Computed values

Formula	Theory	Remark	Thermodynamic threshold (T = 0 K) [eV]
the gas-phase ion-pair formation e⁻ + Nb(O)Me3 → NbMe3⁺ + O⁻ + e⁻	CCSD(T)//ωB97X-D3(BJ)	not checked against measurements; some of this molecule's thresholds have a large triples correction	13.29